First-principles data

* SrMg2AsP (Cmmm), 1 + 1 superlattice: PBEsol CBM effective mass 0.26 m₀
* magnesium germanium arsenide (I-42d): PBEsol CBM effective mass 0.07 m₀